According to MACE-MPA-0 (machine-learned potential), sodium bismuth sulfide [P4/mmm, tetragonal] has an energy relative to the R-3m structure of 99.47 meV/atom. According to r2SCAN, ordered W0.5Mo0.5N [Imm2, orthorhombic] (uniaxial strain ε = -1% along [100]) has a volume of 10 Å³/atom. According to PBE, ε-ditungsten carbide (ε_biax = +2.4% in the (10-10) plane) has a density of states within about 0.2 eV of the Fermi level of 0.614 states/eV per atom. According to PBEsol, Co7Pd [Fmmm, orthorhombic] has a density of 9.716 g/cm³, a mean distance to the nearest neighbour of 2.428 Å, a lattice constant a of 5.008 Å, a lattice constant b of 7.064 Å, a lattice constant c of 10.03 Å and a mean distance from the Pd site to its 12 nearest neighbours of 2.531 Å. At the PET-OMAD-S (machine-learned potential) level, Mg5S5SeZn [P2, monoclinic] shows a volume of 23 Å³/atom. According to PBE, F6MgPb2 [P-3m1, trigonal] has a density of 6.521 g/cm³, a mean distance to the nearest neighbour of 2.297 Å, a lattice constant a of 4.105 Å, a lattice constant c of 9.645 Å and a mean distance from the Pb site to its 8 nearest neighbours of 2.571 Å. At the PBE+D3(BJ) level, L12 NbRu3 [Pm-3m, cubic] (-2.4% biaxial (001) strain at constant perpendicular cell length) shows a lowest optical phonon at the zone centre (negative if imaginary) of 163.2 cm⁻¹. At the PBE+D4 level, Cu2MgO6Si2 [R-3, rhombohedral] (remark: doubtful) shows a hole mass (harmonic mean over directions) of 4.059 m_e.